Computed values

According to r²SCAN, KGeH2F8 [P-1] has a magnetisation of 0.073 T. At the r²SCAN level, Rh12CoMn3 [P4/mmm] shows a magnetisation of 0.003 T and a spin polarisation at Fermi level of -13 %.